a-SiO2 with a free-OH surface coverage of 1.4 groups/nm², etch step (*O)2Si(OH)2 + H2O(g) → (*O)Si(OH)3 + *OH (H2O breaking the Si-O back bond, with a neighbouring group of the surface as the proton's relay; once the site has reacted with 1 H2O), initial d(Si-O) = 1.61, 1.63, 1.63, 1.64 Å at the reacting Si, 1.63 Å bond broken, cell area 1.45 nm² by rev-vdW-DF2//r2SCAN+rVV10 (remark: r2SCAN+rVV10 missed its lab check on barriers; a higher saddle may lie on the way; one patch of a glass that a learned potential made; one site of one small amorphous model; other bonds change too; the saddle covers only a later part of the step; the surface is metastable, as it has a lower form) → activation energy Ea with respect to the adsorbed reactant state 2.06 eV, ΔE‡ measured from the separated reactants 1.40 eV